DFT results

With PET-MAD-S 1.6 (machine-learned potential), we obtain for MgSc (P4/mmm) (remark: doubtful: the cell and its end members may not have kept one structure) a ΔE_mix vs. P63/mmc Sc and P63/mmc Mg of -52.16 meV atom⁻¹.